Calculated properties

Compound; Symmetry; Case; Functional; Density of states N(E) averaged over approximately E_F ± 0.4 eV [states/eV per atom]
orthorhombic Cu₃GaSr₄; Pmm2, no. 25; Pt_{Cu} (site 2 of 3), 1 out of 12; DFT-HSE06; 0.555